r²SCAN gives PrNiTeO6 (C2) a ρ_calc of 6.01 g/cm3 and an E_compound − E_competing phases of 7 meV atom⁻¹.

r²SCAN gives Al3CrO6 (R3) a ρ_calc of 4.32 g/cm3, an E_compound − E_competing phases of 20 meV atom⁻¹ and a cohesive energy per atom of 6.20 eV/atom.

r²SCAN+rVV10 gives KAg4VO4 (No. 216) a V/N of 16.5 Å3/atom.

r²SCAN gives TaFe2 (No. 227) a V/N of 13.4 Å3/atom.

r²SCAN predicts that CoNi2Ge3 (No. 194) has a shear elastic modulus of 56 GPa and a Young modulus of 151 GPa.

HSE gives RbLuSiO4 (No. 4) a computed E_g^dir of 6.27 eV, a ρ_calc of 5.28 g/cm3 and an E_compound − E_competing phases of 52 meV atom⁻¹.

r²SCAN gives CdInV2O6 (No. 31) a maximum atomic magnetic moment μ_max of 1.14 Bohr magnetons, a net magnetization of 0.00 T, an abs(P(E_F)) of 0.0 % and an energetic preference for ferromagnetism over the lowest-lying alternative ordering of -6 meV per magnetic atom.

HSE06+D3 gives RbAuCO3 (Pmma) a computed E_g^dir of 2.00 eV and a ρ_calc of 5.90 g/cm3.